Calculated properties

C15H10F5NO [Cc]; r2SCAN+rVV10; electrons per atom (filled shells, N 2p): 3.7; band centre from the valence band top (filled shells, N 2p): -5.55 eV; electrons per atom (filled shells, F 2p): 5.2; band centre from the valence band top (filled shells, F 2p): -6.40 eV
C18H10Cd2N4O12 [C2/m]; r2SCAN+rVV10; electrons per atom (filled shells, Cd 4d): 10; band centre from the valence band top (filled shells, Cd 4d): -6.78 eV; electrons per atom (filled shells, C 2p): 2.4; band centre from the valence band top (filled shells, C 2p): -6.16 eV; electrons per atom (filled shells, O 2p): 4.7; band centre from the valence band top (filled shells, O 2p): -4.18 eV